Simulation summary

undercoordinated C atom with three Si neighbours near the interface of 4H-SiC/SiO2 on the polar faces of the 4H-SiC, 0.8 Å into the 4H-SiC from interface 2, the C face, (000-1), of 4H-SiC against SiO2, total charge 0, reaction: C• + H2 → C-H + H; r2SCAN (remark: one path at one site in one model; the H2 is bound to the site; the released atom ends up bonded, not free; the start is hardly a minimum; the same calculation in HSE06 missed its lab check); EIS relative to neutral DB + H2(g) 1.10 eV
•N≡Al3 center near the interface of Al2O3 on Al0.25Ga0.75N(0001), 1.1 Å into the Al0.25Ga0.75N from interface 2, the N face, (000-1), of Al0.25Ga0.75N against Al2O3, total charge 0, reaction: N• + H2 → N-H + H; r2SCAN (remark: one path at one site in one model; the start was held apart, and is no minimum; the H2 is bound to the site; the released atom ends up bonded, not free; not checked against measurements); EIS relative to neutral DB + H2(g) 0.51 eV
a Si dangling bond (backed by two Si and one O) near the interface of SiO2 on Si(001) under 1.5% biaxial tension, 0.7 Å into the Si from interface 2, total charge 0, reaction: Si• + H2 → Si-H + H; r²SCAN+rVV10 (remark: one path at one site in one model; the released atom ends up bonded, not free; the same calculation in HSE06 missed its lab check); EIS relative to neutral DB + H2(g) 0.40 eV; apparent activation energy relative to the separated neutral dangling bond and gas-phase H2 0.87 eV; FS energy referenced to the separated reactants, neutral dangling bond and gas-phase H2 0.31 eV; reaction energy from isolated reactants to isolated products 1.24 eV
Si dangling bond (backed by three O) near the interface of nitrided SiO2 on Si0.75Ge0.25(110) strained to Si, 6.1 Å into the amorphous SiO2 from interface 1, total charge 0, reaction: Si• + H2 → Si-H + H; r²SCAN+rVV10 (remark: one path at one site in one model; the same calculation in HSE06 missed its lab check); EIS relative to neutral DB + H2(g) -0.11 eV; apparent activation energy relative to the separated neutral dangling bond and gas-phase H2 0.35 eV; FS energy referenced to the separated reactants, neutral dangling bond and gas-phase H2 0.28 eV; reaction energy from isolated reactants to isolated products 0.43 eV
N(Si)2 dangling-bond defect near the interfaces of Si3N4 with the polar faces of GaN, 2.4 Å into the amorphous Si3N4 from interface 2, the N face, (000-1), of GaN against Si3N4, total charge 0, reaction: N• + H2 → N-H + H; LC-ωPBE (remark: one path at one site in one model; the released atom ends up bonded, not free; not checked against measurements); EIS relative to neutral DB + H2(g) 0.35 eV; apparent activation energy relative to the separated neutral dangling bond and gas-phase H2 1.38 eV; reaction energy from isolated reactants to isolated products 0.16 eV
Ge•(Si₂Ge) dangling bond near the relaxed Si0.25Ge0.75(001)/SiO2 boundary, 1.4 Å into the Si0.25Ge0.75 from interface 1, total charge 0, reaction: Ge• + H2 → Ge-H + H; r²SCAN+rVV10 (remark: one path at one site in one model; the released atom ends up bonded, not free; the same calculation in HSE06 missed its lab check); EIS relative to neutral DB + H2(g) 0.05 eV; apparent activation energy relative to the separated neutral dangling bond and gas-phase H2 1.39 eV; FS energy referenced to the separated reactants, neutral dangling bond and gas-phase H2 0.28 eV; reaction energy from isolated reactants to isolated products 1.53 eV
Si dangling bond back-bonded to two Si and one O near the HfSiO4/Si(001) interface, 0.6 Å into the Si from interface 2, the lower (001) face of Si against HfSiO4, total charge 0, reaction: Si• + H2 → Si-H + H; r2SCAN (remark: one path at one site in one model; the released atom ends up bonded, not free; the same calculation in HSE06 missed its lab check); EIS relative to neutral DB + H2(g) 0.10 eV; apparent activation energy relative to the separated neutral dangling bond and gas-phase H2 0.84 eV; FS energy referenced to the separated reactants, neutral dangling bond and gas-phase H2 -0.26 eV; reaction energy from isolated reactants to isolated products 1.16 eV
near-interface N dangling bond back-bonded to two Ga and one Al for SiO2 on polar Al0.25Ga0.75N faces, 0.8 Å into the Al0.25Ga0.75N from interface 2, the N face, (000-1), of Al0.25Ga0.75N against SiO2, total charge 0, reaction: N• + H2 → N-H + H; HISS (remark: one path at one site in one model; the start is hardly a minimum; the reactants have a lower arrangement; not checked against measurements); EIS relative to neutral DB + H2(g) 0.59 eV
Ge•(Si₂Ge) dangling bond near the relaxed Si0.5Ge0.5(001)/SiO2 boundary, 1.4 Å into the Si0.5Ge0.5 from interface 1, total charge 0, reaction: Ge• + H2 → Ge-H + H; RPBE (remark: one path at one site in one model; the released atom ends up bonded, not free; the same calculation in HSE06 missed its lab check); EIS relative to neutral DB + H2(g) 0.55 eV; apparent activation energy relative to the separated neutral dangling bond and gas-phase H2 1.99 eV; FS energy referenced to the separated reactants, neutral dangling bond and gas-phase H2 1.02 eV; reaction energy from isolated reactants to isolated products 1.79 eV
•N≡Ga3 center near the interface of Al2O3 on GaN(0001), 1.0 Å into the GaN from interface 2, the N face, (000-1), of GaN against Al2O3, total charge 0, reaction: N• + H2 → N-H + H; HSE06 (remark: one path at one site in one model; the start is hardly a minimum; not checked against measurements); EIS relative to neutral DB + H2(g) 0.55 eV
silicon dangling bond back-bonded to three carbon atoms near the interface of Al2O3 with the (0001) face of 4H-SiC, 0.8 Å into the 4H-SiC from interface 1, the Si face, (0001), of 4H-SiC against Al2O3, total charge 0, reaction: Si• + H2 → Si-H + H; HSE06 (remark: one path at one site in one model; this method missed its lab check); EIS relative to neutral DB + H2(g) 0.25 eV; apparent activation energy relative to the separated neutral dangling bond and gas-phase H2 0.80 eV; FS energy referenced to the separated reactants, neutral dangling bond and gas-phase H2 0.72 eV; reaction energy from isolated reactants to isolated products 0.64 eV
a Ge dangling bond (backed by two Ge and one O) near the interface of SiO2 on Ge(001), 0.6 Å into the Ge from interface 1, total charge 0, reaction: Ge• + H2 → Ge-H + H; r²SCAN+rVV10 (remark: one path at one site in one model; the released atom ends up bonded, not free; not checked against measurements); EIS relative to neutral DB + H2(g) 0.02 eV; apparent activation energy relative to the separated neutral dangling bond and gas-phase H2 0.85 eV; reaction energy from isolated reactants to isolated products 1.48 eV